Within r²SCAN+rVV10, K3Ba2UTe6 in C2/m is found to have an electron effective mass of 5.00 m_e.

Within r2SCAN meta-GGA, Zn4ZrTiO8 in No. 12 is found to have an electron effective mass of 1.20 m_e.

Within r2SCAN meta-GGA, zinc selenate in No. 63 is found to have an electron effective mass of 0.40 m_e.

CsMg3ZnP3 in No. 25 was studied in r2SCAN meta-GGA, where its electron effective mass equals 0.38 m_e.

scandium oxychloride in No. 59 was studied in r²SCAN+rVV10, where its electron effective mass equals 2.00 m_e.

Within r²SCAN+U, Mn3Fe2O8 in No. 31 is found to have an electron effective mass of 3.10 m_e.

Cs2RbNbBr8 in No. 10 was studied in r²SCAN+rVV10, where its electron effective mass equals 3.80 m_e.

Within r²SCAN+rVV10, KNdSiSe4 in No. 4 is found to have an electron effective mass of 1.20 m_e.